| Compound | Symmetry | Case | Method | Result |
|---|---|---|---|---|
| Ta4ZnC2P | P-6m2 | - | HSEsol | min. optical phonon freq. at Γ (imag. as negative) 79.48 cm-1 |
| In2Ni3Ge | P6/mmm | - | MACE-MPA-0 (machine-learned potential) | min. optical phonon freq. at Γ (imag. as negative) 62.35 cm-1 |
| Ba4Te3O | Pm-3m | - | HSE | min. optical phonon freq. at Γ (imag. as negative) -164.2 cm-1 |
| AlB2N2P | I-4m2 | -1.5% uniaxial strain along [110] | GGA-PBEsol | min. optical phonon freq. at Γ (imag. as negative) 277.2 cm-1; lattice thermal conductivity (κxx + κyy + κzz)/3 at 300 K 76.92 W/m·K; in-plane (⊥ c) lattice thermal conductivity at 300 K 84.24 W/m·K; κl,avg (300 K, no isotope scattering) 79.31 W/m·K |
| Cu2NiSc3 | Cmmm | - | PET-OMat-S (machine-learned potential) | min. optical phonon freq. at Γ (imag. as negative) 42.39 cm-1 |
| PdPt5Si3 | Amm2 | - | PET-OMat-S (machine-learned potential) | min. optical phonon freq. at Γ (imag. as negative) 49.40 cm-1 |
| ZnO | R3m | +1.5% uniaxial strain along [0001] | GGA-PBEsol | min. optical phonon freq. at Γ (imag. as negative) 76.33 cm-1 |
| NiMo | Pmma | +6.75% shear strain between [001] and [100] | r²SCAN | min. optical phonon freq. at Γ (imag. as negative) 58.45 cm-1 |
| NaGeP | P3m1 | - | LDA | min. optical phonon freq. at Γ (imag. as negative) 104.9 cm-1 |
| GeSi2 | P3m1 | - | PET-OMat-S (machine-learned potential) | min. optical phonon freq. at Γ (imag. as negative) 51.13 cm-1 |
| CuPdMgSi | F-43m | - | GAM | min. optical phonon freq. at Γ (imag. as negative) 167.6 cm-1 |
| Zn6Se5O | Pm | - | r²SCAN | min. optical phonon freq. at Γ (imag. as negative) -80.21 cm-1 |
| Pb4CdSTe4 | R-3m | +0.8% biaxial strain in the (0001) plane | GGA-PBEsol | min. optical phonon freq. at Γ (imag. as negative) 31.85 cm-1 |
| SnZn3Te4 | I-42m | - | GGA-PBEsol | min. optical phonon freq. at Γ (imag. as negative) 23.32 cm-1 |
| GeSi5 | I-4m2 | at 3 GPa | r²SCAN | min. optical phonon freq. at Γ (imag. as negative) 112.1 cm-1; lattice thermal conductivity (κxx + κyy + κzz)/3 at 300 K 70.72 W/m·K; in-plane (⊥ c) lattice thermal conductivity at 300 K 76.12 W/m·K; κl,avg (300 K, no isotope scattering) 78.57 W/m·K |
| CaAuAl4Ge2 | R-3m | - | HSE | min. optical phonon freq. at Γ (imag. as negative) 68.02 cm-1 |